DFT results

amorphous In-Zn mixed oxide with a molar In-to-Zn ratio of 1:3, O atom (bonded to 2 In and 2 Zn; 3.24 Å from the defect) at an O vacancy (charge 0; the missing O was bonded to 2 In and 2 Zn; nearest metals In at 1.4 Å, Zn at 2.1 Å, In at 2.7 Å, Zn at 3.2 Å and Zn at 3.3 Å) | LAK on r2SCAN geometries (remark: such values missed their lab check; a learned potential made the glass; includes a lasting rearrangement of the glass) | ¹⁷O quadrupolar coupling constant C_Q -2.67 MHz
Ga2O3 with an amorphous structure, O atom (bonded to 3 Ga; 3.77 Å from the defect) at interstitial H (charge +1; as a hydroxyl; nearest metals Ga at 2.2 Å, Ga at 2.3 Å, Ga at 2.6 Å, Ga at 2.9 Å and Ga at 2.9 Å) | HSE06 on r2SCAN geometries (remark: such values missed their lab check; a learned potential made the glass; includes a lasting rearrangement of the glass) | ¹⁷O quadrupolar coupling constant C_Q 6.16 MHz